First-principles data

1. tetragonal CaRuRhC2 (space group I-4m2), (100) surface plane, 11.1 Å thick: r2SCAN meta-GGA surface energy 1.4 J/m²
2. monoclinic La8Al2Ge (space group C2/m), (001) surface plane, 13.4 Å thick: GGA-PBEsol surface energy 1.0 J/m²
3. TiNb4Ge3 (space group I4/mcm), (101) surface, 11.2 Å film: r²SCAN+SOC (remark: doubtful: it includes the strain energy of another functional's geometry) surface energy 1.9 J/m²
4. MnTiO3 (space group Pnma), (001) surface, 10.2 Å film: SOGGA (remark: not the ground state; doubtful: it includes the strain energy of another functional's geometry) surface energy 1.1 J/m²
5. BaPt2CuGa4 (space group R-3m), (10-10) surface, 3.7 Å film: HSE06 hybrid DFT (remark: doubtful: it includes the strain energy of another functional's geometry) surface energy 1.0 J/m²
6. Zr4NiS8 (space group C2/m), (100) surface, 8.4 Å film: PET-OMat-S (machine-learned potential) surface energy 1.2 J/m²
7. LiMgPdSn-type TiFeCoSn, (110) surface plane, 8.5 Å thick: DFT-LDA (remark: doubtful: it includes the strain energy of another functional's geometry) surface energy 2.4 J/m²
8. MnB (space group Cmcm), (001) surface, 8.8 Å film: GGA-PBEsol surface energy 3.5 J/m²
9. perovskite bismuth indate (space group Pna21), (100) surface plane, 11.9 Å thick: r²SCAN+rVV10 surface energy 1.1 J/m²
10. tetragonal Ti4IrCo (space group P4/mmm), (110) surface plane, 8.5 Å thick: r2SCAN meta-GGA surface energy 2.2 J/m²
11. tetragonal AgCu2Zn3 (space group P4/mmm), (110) surface plane, 8.0 Å thick: GGA-PBEsol surface energy 1.4 J/m²
12. monoclinic PbSnO3 (lead metastannate) (space group C2/m), (100) surface plane, 18.8 Å thick: DFT-LDA (remark: doubtful: it includes the strain energy of another functional's geometry) surface energy 0.5 J/m²
13. tetragonal Pt3Ag5 (space group P4/mmm), (110) surface plane, 9.9 Å thick: r2SCAN meta-GGA surface energy 1.3 J/m²
14. tetragonal Ti3Nb2Ru5 (space group P4/mmm), (101) surface plane, 6.0 Å thick: r2SCAN meta-GGA surface energy 2.9 J/m²
15. monoclinic Ni3In4 (space group C2/m), (001) surface plane, 14.7 Å thick: r2SCAN meta-GGA surface energy 1.0 J/m²
16. rhombohedral HfTa2Nb2 (space group R-3m), (11-20) surface plane, 11.7 Å thick: PET-MAD-S 1.6 (machine-learned potential) surface energy 2.2 J/m²
17. Nb2VMo (space group F-43m), (110) surface, 6.7 Å film: HSEsol (remark: doubtful: it includes the strain energy of another functional's geometry) surface energy 2.8 J/m²
18. orthorhombic SrNiF4 (space group Cmc21), (010) surface plane, 21.5 Å thick: DFT-LDA (remark: not the ground state; doubtful: it includes the strain energy of another functional's geometry) surface energy 0.6 J/m²
19. triclinic Ba2PN3 (space group P-1), (001) surface plane, 12.5 Å thick: HISS+SOC (remark: doubtful: it includes the strain energy of another functional's geometry) surface energy 0.9 J/m²
20. tetragonal MgLa2Al (space group P4/mmm), (110) surface plane, 10.7 Å thick: vdW-DF-cx (remark: doubtful: it includes the strain energy of another functional's geometry) surface energy 1.0 J/m²
21. hexagonal Ta2PtAl3 (space group P63/mmc), (10-10) surface plane, 8.9 Å thick: PET-OMat-S (machine-learned potential) surface energy 1.8 J/m²
22. monoclinic Al4GaP3As2 (space group Cm), (010) surface plane, 5.9 Å thick: r2SCAN meta-GGA surface energy 1.0 J/m²
23. cubic MnRhPtAl (space group F-43m), (110) surface plane, 8.6 Å thick: r2SCAN meta-GGA surface energy 1.8 J/m²
24. trigonal ScIn2N3 (space group P-3m1), (10-10) surface plane, 8.5 Å thick: DFT-LDA (remark: doubtful: it includes the strain energy of another functional's geometry) surface energy 2.8 J/m²
25. tetragonal MgCd4O5 (space group I4/m), (001) surface plane, 9.2 Å thick: MACE-MPA-0 (machine-learned potential) surface energy 0.5 J/m²
26. Co4PtAl5 (space group P4/mmm), (110) surface, 7.9 Å film: GGA-PBEsol surface energy 2.3 J/m²
27. rhombohedral In2Te3 (indium(III) telluride) (space group R-3c), (10-11) surface plane, 12.2 Å thick: GGA-PBEsol surface energy 0.1 J/m²
28. orthorhombic Hf3TaNi2 (space group Fmm2), (110) surface plane, 6.6 Å thick: HSE06 hybrid DFT (remark: doubtful: it includes the strain energy of another functional's geometry) surface energy 2.3 J/m²
29. hexagonal Pt3Sn (space group P63/mmc), (0001) surface plane, 6.9 Å thick: PET-OMat-S (machine-learned potential) surface energy 1.0 J/m²
30. Nb2GaN (space group P63/mmc), (11-20) surface, 7.8 Å film: HSE06 hybrid DFT (remark: doubtful: it includes the strain energy of another functional's geometry) surface energy 2.0 J/m²
31. monoclinic MgCd3S2Te2 (space group Cm), (010) surface plane, 4.3 Å thick: r2SCAN meta-GGA surface energy 0.3 J/m²
32. rhombohedral Nb4W3 (space group R-3m), (0001) surface plane, 19.4 Å thick: HISS+SOC (remark: doubtful: it includes the strain energy of another functional's geometry) surface energy 3.6 J/m²